According to r2SCAN+rVV10, CsTlO2 (space group R-3m, No. 166) has a bulk modulus of 85 GPa.
At the optB86b-vdW level, SiTe (space group R-3m) shows a volume of 25.7 Å³ per atom.
At the DFT (r2SCAN) level, PrPdSb (space group P63/mmc, No. 194) shows an energy of formation of -1.20 eV per atom.
At the r2SCAN+rVV10 level, Cs2PSe5 (space group P-1, No. 2) shows an energy of formation of -0.78 eV per atom.
According to DFT (r2SCAN), SrCoRuO5 (space group P21/c, No. 14) has a reflectance at 58.4 nm by TDDFT of 6.3 %, a reflectance at 30.4 nm by TDDFT of 1.62 %, a depth of absorption at 58.4 nm by TDDFT of 8.7 nm and a depth of absorption at 30.4 nm by TDDFT of 15.2 nm.
According to DFT (r2SCAN), pyrochlore Cd2Ta2O7 has a density of 8.27 g/cm³, an energy above competing phases of -24 meV/atom and a cohesive energy of 5.95 eV/atom.
According to Meep, on r2SCAN+U with the gap of HSE06, Li2Mn3(BO3)3 (space group P1, No. 1) has a wire grid's extinction ratio at 193 nm of 6.2 dB and a wire grid's transmittance at 193 nm of 66 %.
According to DFT (r2SCAN), Sr4NiZn3 (space group Pmm2, No. 25) has a volume of 29.9 Å³ per atom.